DFT results

With DFT (r2SCAN), we obtain for Ba2AgF6 (space group Cmce) a mean net atomic charge of Ag from Bader analysis of 1.20 e, a mean net atomic charge of Ba from Bader analysis of 1.73 e and a mean net atomic charge of F from Bader analysis of -0.78 e. With DFT (r2SCAN), we obtain for Y4CuAl (space group C2/c, No. 15) a mean net atomic charge of Y from Bader analysis of 1.13 e, a mean net atomic charge of Cu from Bader analysis of -2.07 e and a mean net atomic charge of Al from Bader analysis of -2.45 e. With DFT (r2SCAN), we obtain for Mo2O3(PO4)2 (space group P2_1/m, No. 11) a mean net atomic charge of Mo from Bader analysis of 2.90 e, a mean net atomic charge of P from Bader analysis of 3.90 e and a mean net atomic charge of O from Bader analysis of -1.24 e. With DFT (r2SCAN), we obtain for Sc5Si2Sb (space group I4/mcm, No. 140) a mean net atomic charge of Sc from Bader analysis of 1.29 e, a mean net atomic charge of Si from Bader analysis of -2.10 e and a mean net atomic charge of Sb from Bader analysis of -2.26 e.